Mo (molybdenum) (Im-3m), ordered alloy with Cd substituting for 1 of 16 Mo atoms, Mo15Cd cell in Pm-3m, no net charge
functional: RPBE
lattice constant a_avg expressed for the parent unit cell: 3.192 Å

Cu (Fm-3m), ordered alloy with W on 1 of 16 Cu sites, neutral Cu15W cell of symmetry Im-3m
functional: RPBE
lattice constant a_avg expressed for the parent unit cell: 3.704 Å

InP (F-43m), ordered alloy with Cd on 1 of 8 In sites, neutral In7CdP8 cell of symmetry F-43m
functional: r2SCAN meta-GGA
lattice constant a_avg expressed for the parent unit cell: 5.900 Å

Ge (germanium) (Fd-3m), ordered alloy with Sn substituting for 1 of 16 Ge atoms, charge-neutral Ge15Sn cell with R3m symmetry
functional: DFT (PBEsol)
lattice constant a_avg expressed for the parent unit cell: 5.734 Å

W (tungsten) (Im-3m), ordered alloy with Nb substituting for 1 of 16 W atoms, W15Nb cell in Pm-3m, no net charge
functional: r2SCAN meta-GGA
lattice constant a_avg expressed for the parent unit cell: 3.174 Å

Ru (P63/mmc), ordered alloy with Ni on 1 of 16 Ru sites, neutral Ru15Ni cell of symmetry P-6m2
functional: RPBE
lattice constant a_avg expressed for the parent unit cell: 2.726 Å
c_avg (host-cell basis): 4.296 Å